Calculated properties

r2SCAN+rVV10 gives C3H6F3O3SSe2 in P-1, No. 2 a ΔE(VB1–VB2) of 0.49 eV.